First-principles data

orthorhombic SnVO<sub>4</sub> (space group Cmmm)
functional: DFT-PBEsol
D(E) averaged from about 0.4 eV below to about 0.4 eV above E<sub>F</sub>: 0.346 states/eV per atom
spin polarization around the Fermi energy: 97.79 %
largest local spin magnetic moment μ<sub>spin</sub>: 1.000 Bohr magnetons

(001)-oriented C54 TiSi<sub>2</sub> surface, 10.6 Å film
functional: DFT-PBEsol
surface formation energy: 2.15 J m-2

monoclinic HfZrGe<sub>2</sub>Si<sub>2</sub> (space group C2)
functional: vdW-DF-C09
D(E) averaged from about 0.4 eV below to about 0.4 eV above E<sub>F</sub>: 0.337 states/eV per atom

AlTaO4 (space group Pbcn), (010) surface, 17.1 Å film
functional: PBE0@PBE
IP: 8.65 eV

orthorhombic Zn<sub>3</sub>MgF<sub>8</sub> (space group Immm)
functional: DFT-r2SCAN
electron band mass: 0.48 mₑ

VSi<sub>2</sub>, film with its surfaces parallel to the (0001) planes, about 11 Å thick, with Mo for the outermost V
functional: DFT (LDA)
remark: doubtful
D(E) averaged from about 0.2 eV below to about 0.2 eV above E<sub>F</sub>: 0.593 states/eV per atom

tetragonal IrK<sub>4</sub>O<sub>4</sub> (space group I4/m), neutral native iridium interstitial, 36-atom cell
functional: r2SCAN+D3(BJ)
net spin magnetization integrated over the cell: 11 Bohr magnetons
largest local spin magnetic moment μ<sub>spin</sub>: 1.161 Bohr magnetons

KNaSb2O6 (space group R3), neutral K interstitial, 30-atom cell
functional: DFT-PBE
largest displacement of a host atom: 2.136 Å

dolomite-type BaB<sub>2</sub>TiO<sub>6</sub>, neutral boron-site vacancy, 30-atom cell
functional: DFT-r2SCAN
mean radial displacement of the defect's first coordination shell (positive outward): 0.238 Å
largest displacement of a host atom: 0.277 Å

cubic NiVSi (space group F-43m)
functional: DFT-PBE
softest optical mode frequency at q = 0 (negative if unstable): 268.4 1/cm

2H-MoTe2 (space group P63/mmc), sheet, 2 layers
functional: r2SCAN+rVV10
mean NN distance: 2.720 Å
height difference Δz between the highest and lowest atoms: 10.69 Å
avg. interlayer spacing: 7.099 Å

SrCaMg4 (space group P63mc)
functional: DFT-PBE
remark: doubtful
D(E) averaged from about 0.4 eV below to about 0.4 eV above E<sub>F</sub>: 0.752 states/eV per atom

grattarolaite (Fe<sub>3</sub>PO<sub>7</sub>) (space group R3m), neutral iron-site vacancy, 33-atom cell
functional: DFT-PBE
remark: not the ground state
mean radial displacement of the defect's first coordination shell (positive outward): 0.351 Å
largest displacement of a host atom: 0.627 Å

ZrHfSe<sub>4</sub>, 2D sheet
functional: DFT-HSE06
calculated band-gap energy: 1.05 eV

monoclinic PtSnSe<sub>4</sub> (space group C2/m)
functional: rev-vdW-DF2
volume: 23.4 Å3/atom

(010)-oriented orthorhombic AlMo<sub>3</sub> surface (space group Immm), 4.4 Å film
functional: DFT-r2SCAN
remark: doubtful: it includes the strain energy of another functional's geometry
surface formation energy: 2.53 J m-2